pentatitanium trisilicide [P6$_{3}$/mcm], La diffusion via vacancies, Ti-site substitutional–vacancy pair, vacancy also on the Ti site
functional: PBEsol on r2SCAN geometries
remark: not checked against measurements; an upper bound; activation energies built on it missed their lab check
migration barrier (along [001]): 2.99 eV
upper bound on the migration barrier (in all three dimensions): 4.54 eV
top of the highest hop in which the guest moves (above the lowest guest-vacancy pair): 0.70 eV